C49 HfSi2 (Cmcm) / r2SCAN / width of the spectral range with hyperbolic behavior 0.00 eV / C*ab 1 / lightness L* 78 / a* (CIE 1976 L*a*b*) -1 / CIE 1976 colour parameter b* 1 / minimum principal-axis plasma energy ħω_p,min 2.69 eV
Rb6PdGe2S8 (C2/m) / rev-vdW-DF2 / theoretical density 3.32 g cm⁻³ / ΔE vs. competing phases 13 meV/atom